DFT results

Within HSE06 ΔSCF on r2SCAN+rVV10 geometries, a surface Hf atom (bonded to H and 6 O; 0.8 Å below the adsorbate-free surface's top heavy atom) beside reacted SiH4 (split into SiH3 (on O) and H (on Hf)) on clean m-HfO2(-111) (adsorption density 0.76 nm⁻²) (remark: its lab check passed, but had no case like this; its calibration, in a metal, may not carry over; other products may be lower; less sure for a transition metal in a compound) is found to have a Hf 4f7/2 core-level binding energy (CLBE, from the surface's pre-adsorption vacuum level, aligned to one measured peak) of 21.05 eV.